[DFT (r2SCAN)] Ir₄Mg₅Sn (C2/m): average Bader volume of Mg = 5.3 Å³, average Bader volume of Ir = 28.5 Å³, average Bader volume of Sn = 17.9 Å³